DFT results

Q: What does HSE06@PBE give for the (010) face of monoclinic ordered Ge0.5Si0.5O2 (space group P21/c) (thickness t = 10.9 Å)?
A: The E_vac − E_VBM is 9.75 eV.

Task: estimate the vdW-DF-C09 result for rhombohedral GeBi2Se2Te2 (space group R3m).
Answer: CBM effective mass 0.14 m₀

Task: estimate the DFT (PBEsol) result for the (11-20) face of trigonal GaAlNAs (space group P3m1) (thickness t = 5.4 Å).
Answer: E_vac − E_VBM 5.15 eV

Task: estimate the DFT (PBE) result for HfGeSi2O8 (space group Pmmm).
Answer: ρ_calc 6.165 g/cm3, mean nearest-neighbour distance 1.862 Å, a-axis length 2.880 Å, cell length b 6.374 Å, cell parameter along the c axis 6.386 Å and mean interatomic distance between germanium and its 6 nearest neighbouring atoms 1.903 Å

Task: estimate the DFT (PBE) result for K2PdH4 (space group I4/mmm) (remark: doubtful: it includes the strain energy of another functional's geometry).
Answer: formation enthalpy -0.29 eV per atom

Q: What does hybrid DFT (HSE06) give for a neutral sulfur-on-molybdenum antisite defect in molybdenite (MoS2) (space group P63/mmc) ((0001)-oriented, in-plane biaxial strain of +1%, supercell size 24 atoms)?
A: The calculated gap between the highest occupied and lowest unoccupied levels is 0.496 eV.

Q: What does DFT (PBE) give for a 2D form of hexagonal WSeTe (space group P63mc) (layer number N = 1) (remark: doubtful)?
A: The electron affinity (EA) is 3.97 eV.

In experiments on Mg0.5Zn0.5O (alloy), the band gap is 4.5 eV (film).
Task: estimate the HSEsol result for MgZnO2 (space group P3m1).
Answer: calculated widest gap in the density of states around EF 3.232 eV and calculated gap between the highest occupied and lowest unoccupied levels 3.232 eV